Benchmark for C14 Laves phase YRe2

### Lattice constant c
| source | value | notes |
|---|---|---|
| DFT (PBE) | 8.829 Å | calculated |
| experiment | 8.819 Å | MgZn2 type (C14) |

### Formation energy
| source | value | notes |
|---|---|---|
| r2SCAN meta-GGA | -0.228 eV/atom | calculated |
| r2SCAN+rVV10 | -0.212 eV/atom | calculated |
| PET-MAD-S 1.6 (machine-learned potential) | -0.246 eV/atom | calculated |
| DFT (PBE) | -0.216 eV/atom | calculated |
| experiment | -32.45 kcal/mol, or -0.4691 eV/atom | formation enthalpy, 298 K |

### Lattice constant a
| source | value | notes |
|---|---|---|
| DFT (PBE) | 5.419 Å | calculated |
| experiment | 5.396 Å | MgZn2 type (C14) |

### Band gap
| source | value | notes |
|---|---|---|
| r2SCAN+rVV10 | 0.00 eV | calculated |
| DFT (PBE) | 0.00 eV | calculated |
| AM05 | 0.00 eV | calculated |
| r2SCAN meta-GGA | 0.00 eV | calculated |
| experiment | 0 eV | C14, a metal, no gap |